{"formula": "WMoS2Te2", "sg": "P3m1", "case": "+0.8% uniaxial strain along [1-100]", "xc": "rev-vdW-DF2", "average strain perpendicular to the loading direction [%]": -0.144}
{"formula": "Mo2S2SeTe", "sg": "P3m1", "case": "[0001] axis strained uniaxially by +1%", "xc": "PBE+D3(BJ)", "average strain perpendicular to the loading direction [%]": -0.049}
{"formula": "delafossite CoPdO2", "sg": "R-3m", "case": "[11-20] axis strained uniaxially by +2.4%", "xc": "PBE", "average strain perpendicular to the loading direction [%]": -0.596}
{"formula": "NbZr2N3", "sg": "I4/mmm", "case": "[001] axis strained uniaxially by +1.5%", "xc": "PBE", "average strain perpendicular to the loading direction [%]": -0.231}
{"formula": "wurtzite MgO", "sg": "P6_3mc", "case": "[0001] axis strained uniaxially by +2.4%", "xc": "PBEsol", "average strain perpendicular to the loading direction [%]": -0.747}
{"formula": "BaSrHf2O6", "sg": "P4/mmm", "case": "-1.2% uniaxial strain along [110]", "xc": "PBEsol", "average strain perpendicular to the loading direction [%]": 0.235}
{"formula": "In6PAs4Sb", "sg": "P3m1", "case": "[0001] axis strained uniaxially by -1.2%", "xc": "PBE", "average strain perpendicular to the loading direction [%]": 0.272}
{"formula": "ZnCdTe2", "sg": "P3m1", "case": "[11-20] axis strained uniaxially by +1.5%", "xc": "PBEsol", "average strain perpendicular to the loading direction [%]": -0.465}
{"formula": "2H-SnS2", "sg": "P-3m1", "case": "-2% uniaxial strain along [11-20]", "xc": "PBE+D3(BJ)", "average strain perpendicular to the loading direction [%]": 0.574}
{"formula": "CdZnSeTe", "sg": "P3m1", "case": "+1.6% uniaxial strain along [11-20]", "xc": "PBEsol", "average strain perpendicular to the loading direction [%]": -0.531}
{"formula": "Sn2MoS6", "sg": "R-3", "case": "[0001] axis strained uniaxially by -1%", "xc": "rev-vdW-DF2", "average strain perpendicular to the loading direction [%]": 0.136}
{"formula": "NiRhCo2P2", "sg": "P-62m", "case": "[0001] axis strained uniaxially by +1%", "xc": "PBE", "average strain perpendicular to the loading direction [%]": -0.354}
{"formula": "WTaTe8", "sg": "P422", "case": "[001] axis strained uniaxially by -0.5%", "xc": "PBE", "average strain perpendicular to the loading direction [%]": 0.062}
{"formula": "wurtzite CdS", "sg": "P6_3mc", "case": "[0001] axis strained uniaxially by +1.2%", "xc": "PBEsol", "average strain perpendicular to the loading direction [%]": -0.386}
{"formula": "PbSrGe2O6", "sg": "P4/mmm", "case": "[001] axis strained uniaxially by +1.5%", "xc": "PBEsol", "average strain perpendicular to the loading direction [%]": -0.415}
{"formula": "AuNaTe", "sg": "P6_3/mmc", "case": "[0001] axis strained uniaxially by -1%", "xc": "PBE", "average strain perpendicular to the loading direction [%]": 0.063}
{"formula": "WTaSe2Te2", "sg": "P-6m2", "case": "[1-100] axis strained uniaxially by -2%", "xc": "rev-vdW-DF2", "average strain perpendicular to the loading direction [%]": 0.453}
{"formula": "Fe17Sc2C3", "sg": "R-3m", "case": "[0001] axis strained uniaxially by +1.2%", "xc": "PBEsol", "average strain perpendicular to the loading direction [%]": -0.233}
{"formula": "CaNa2OF2", "sg": "P4/mmm", "case": "[001] axis strained uniaxially by -0.5%", "xc": "PBE", "average strain perpendicular to the loading direction [%]": 0.136}
{"formula": "Al6SiGe", "sg": "P-6m2", "case": "[1-100] axis strained uniaxially by +3%", "xc": "PBE", "average strain perpendicular to the loading direction [%]": -1.179}
{"formula": "Mg2CdPI2Cl", "sg": "P4/mmm", "case": "+2% uniaxial strain along [001]", "xc": "PBE", "average strain perpendicular to the loading direction [%]": -0.364}
{"formula": "Pd4SnTe5Se5", "sg": "P3m1", "case": "[1-100] axis strained uniaxially by -1.5%", "xc": "r2SCAN+rVV10", "average strain perpendicular to the loading direction [%]": 0.686}
{"formula": "NiFeBi2O6", "sg": "R3", "case": "[0001] axis strained uniaxially by +0.75%", "xc": "PBEsol", "average strain perpendicular to the loading direction [%]": -0.177}
{"formula": "Ti2Si3C5", "sg": "P3m1", "case": "[0001] axis strained uniaxially by -1%", "xc": "PBEsol", "average strain perpendicular to the loading direction [%]": 0.252}
{"formula": "MnCdSe2", "sg": "R-3m", "case": "[0001] axis strained uniaxially by +1.5%", "xc": "PBE", "average strain perpendicular to the loading direction [%]": -0.491}
{"formula": "Ni3Co3FeMn", "sg": "P4mm", "case": "[001] axis strained uniaxially by +4.5%", "xc": "PBEsol", "average strain perpendicular to the loading direction [%]": -1.337}
{"formula": "Fe2NaO3", "sg": "P-3m1", "case": "[1-100] axis strained uniaxially by -0.75%", "xc": "PBE", "remark": "not the ground state", "average strain perpendicular to the loading direction [%]": 0.227}
{"formula": "ScLaO3", "sg": "P6_3/mmc", "case": "[0001] axis strained uniaxially by +2%", "xc": "PBEsol", "average strain perpendicular to the loading direction [%]": -0.619}
{"formula": "Al2InN3", "sg": "P3m1", "case": "[1-100] axis strained uniaxially by -3%", "xc": "PBEsol", "average strain perpendicular to the loading direction [%]": 0.825}
{"formula": "FeZnSe2", "sg": "P-4m2", "case": "[001] axis strained uniaxially by -1%", "xc": "rev-vdW-DF2", "average strain perpendicular to the loading direction [%]": 0.202}
{"formula": "Ni2CaP2", "sg": "I4/mmm", "case": "[001] axis strained uniaxially by +1.2%", "xc": "PBEsol", "average strain perpendicular to the loading direction [%]": -0.339}
{"formula": "Hf2ZrSSe5", "sg": "P3m1", "case": "[0001] axis strained uniaxially by +0.5%", "xc": "r2SCAN+rVV10", "average strain perpendicular to the loading direction [%]": -0.027}